First-principles data

At the r²SCAN on r²SCAN+rVV10 geometries level, 2H-MoS2 (P63/mmc) with V on 4.17% of the Mo sites (7.7×10²⁰ cm⁻³) (bulk layered crystal, periodic array of neutral dopants, at the undoped r2SCAN+rVV10 lattice) (remark: not checked against measurements) shows a change from spin-orbit coupling in the Fermi level's depth in the band (undoped host with as many holes in rigid bands) of 0.000 eV.
According to r2SCAN, 3C-SiC (F-43m) with Al on 3.7% of the Si sites (1.8×10²¹ cm⁻³) (periodic array of neutral dopants, at the undoped r2SCAN lattice) (remark: not checked against measurements) has a change from spin-orbit coupling in the Fermi level's depth in the band (undoped host with as many holes in rigid bands) of 0.005 eV.
At the r2SCAN level, Bi-substituted 3C-SiC (F-43m) at a doping level of 1.5×10²¹ atoms/cm³ (3.12% of Si lattice positions) (periodic neutral impurities, r2SCAN lattice of the undoped host) (remark: not checked against measurements) shows a change from spin-orbit coupling in the Fermi level's depth in the band (undoped host with as many electrons in rigid bands) of 0.000 eV.
According to r2SCAN, ZnO:Al (P63mc, [Al] = 1.2×10²¹ cm⁻³, 2.78% of Zn sites) (periodic neutral impurities, r2SCAN lattice of the undoped host) (remark: not checked against measurements) has a change from spin-orbit coupling in the Fermi level's depth in the band (undoped host with as many electrons in rigid bands) of 0.001 eV.